Simulation summary

formula  symmetry  theory  remark  result
monoclinic BiSbTe2Br2  Pm  r²SCAN+D3(BJ)  -  maximum phonon frequency at Γ (simulation cell) 176.9 cm-1; excess enthalpy over a mechanical mixture of P21/m SbTeBr and P21/m BiTeBr -0.645 meV per atom
orthorhombic InGa2BP3Sb  Amm2  HSE06  -  maximum phonon frequency at Γ (simulation cell) 620.2 cm-1; excess enthalpy over a mechanical mixture of Amm2 In3BP3Sb and Amm2 Ga3BP3Sb 0.682 meV per atom
rhombohedral Pb3Cl3I2Br  R3  LDA  -  maximum phonon frequency at Γ (simulation cell) 162.5 cm-1; excess enthalpy over a mechanical mixture of P3m1 PbClI and P3m1 PbClBr 2.284 meV per atom; hole conductivity effective mass (directional harmonic mean) 0.726 m₀; GH 8.38 GPa; E_Hill 22.27 GPa; Hill-averaged Poisson ratio 0.329
tetragonal K2Na2Cd4Bi3As  I4mm  r2SCAN  -  maximum phonon frequency at Γ (simulation cell) 157.0 cm-1; excess enthalpy over a mechanical mixture of P4mm KNaCd2Bi2 and P4mm KNaCd2As2 15.19 meV per atom
cubic NH4Cl  P-43m  r²SCAN+D4  -  maximum phonon frequency at Γ (simulation cell) 3215 cm-1
monoclinic Ge2SnS2Te  Cm  r2SCAN  doubtful: it relaxed to a cell whose proportions differ from the given one's by over 8%  maximum phonon frequency at Γ (simulation cell) 252.4 cm-1
monoclinic Ba3MgCd2O6  C2  HSE06  -  maximum phonon frequency at Γ (simulation cell) 593.1 cm-1; excess enthalpy over a mechanical mixture of P3121 BaMgO2 and P3121 BaCdO2 3.734 meV per atom
orthorhombic NaLiBeS2  Ima2  PBEsol  -  maximum phonon frequency at Γ (simulation cell) 605.4 cm-1
orthorhombic Rb2TaF4  Fmmm  r2SCAN  doubtful: the cells may differ in a second way, such as a distortion that only some of them made, so their differences needn't come from the stated change  maximum phonon frequency at Γ (simulation cell) 448.2 cm-1
chalcopyrite ZnGeAs2  I-42d  r2SCAN  -  maximum phonon frequency at Γ (simulation cell) 271.7 cm-1
orthorhombic CdHgTe2  Pmn21  r2SCAN  -  maximum phonon frequency at Γ (simulation cell) 148.7 cm-1; excess enthalpy over a mechanical mixture of P42/mnm CdTe and P42/mnm HgTe 4.125 meV per atom
rhombohedral MgLaLuSiO6  R3  PBEsol  -  maximum phonon frequency at Γ (simulation cell) 746.1 cm-1; excess enthalpy over a mechanical mixture of R-3 MgLa2SiO6 and R-3 MgLu2SiO6 20.06 meV per atom
MgAl2S4  P-42m  r²SCAN+D3(BJ)-ATM  -  maximum phonon frequency at Γ (simulation cell) 495.2 cm-1
tetragonal Lu2ZrP3  I4/mmm  PET-OMat-S (machine-learned potential)  -  maximum phonon frequency at Γ (simulation cell) 313.7 cm-1
orthorhombic AlGaN2  Pmc21  r2SCAN  -  maximum phonon frequency at Γ (simulation cell) 741.1 cm-1; excess enthalpy over a mechanical mixture of P63mc AlN and P63mc GaN 2.922 meV per atom
triclinic Li2InAlSeS3  P1  r2SCAN  -  maximum phonon frequency at Γ (simulation cell) 429.6 cm-1; excess enthalpy over a mechanical mixture of I-4 Li2InAlSe4 and I-4 Li2InAlS4 3.055 meV per atom